tetragonal BSi2As (I-42d), (1 1 0) surface, 9.0 Å film
functional: r2SCAN
work function φ: 4.65 eV

trigonal Hf2Ta2CN3 (P-3m1), Mo replacing Ta, 1 in 8
functional: r2SCAN+SOC
mean density of states in a window of roughly ±0.4 eV centred on E_F: 0.287 states/eV per atom

monoclinic NbFe2Te3 (P2_1/m), 2D form, 1 layer
functional: r2SCAN+rVV10
remark: doubtful: it includes the strain energy of another functional's geometry
E_form: -0.21 eV/atom

Zr4C3O (Cmmm)
functional: PBEsol
mean density of states in a window of roughly ±0.4 eV centred on E_F: 0.256 states/eV per atom

monoclinic HfVO4 (C2/m)
functional: PBEsol
elastic-constant Debye temperature T_D: 406.9 K

trigonal Zr3Se2Te4 (P-3m1), Ta replacing Zr (next to 6 Te), 1 in 12
functional: rVV10
ΔE_sub: 1.79 eV

triclinic In3Ga4As2Sb5 (P1), S replacing As (next to 3 Ga and 1 In), 1 in 4
functional: PET-OMat-S (machine-learned potential)
ΔE_sub: -0.13 eV

tetragonal Zr3NbCu2 (P4/mmm), W replacing Nb, 1 in 4
functional: SG4
ΔE_sub: 0.02 eV

monoclinic Pt2SnSb3 (Pm), neutral Pt vacancy (next to 5 Sb and 1 Sn), 24-atom cell
functional: r2SCAN
average outward displacement of the defect's nearest neighbors: -0.089 Å
largest displacement of a host atom: 0.128 Å

trigonal ordered Mg0.5Cd0.25Hg0.25Te (P3m1), (11-20) surface, 9.2 Å film
functional: vdW-DF2
E_vac − E_CBM: 3.74 eV

D019 MoCo3 (P63/mmc), Ni substituting for Mo, 1 in 6
functional: PET-OMat-S (machine-learned potential)
ΔE_sub: 1.10 eV

LiMgPdSn-type TiFeCoSn, neutral Fe-on-Ti antisite, 32-atom cell
functional: PBEsol+DMFT
largest screened d-shell local moment in the paramagnetic phase: 2.488 μ_B
maximum instantaneous local moment of a d shell: 2.683 μ_B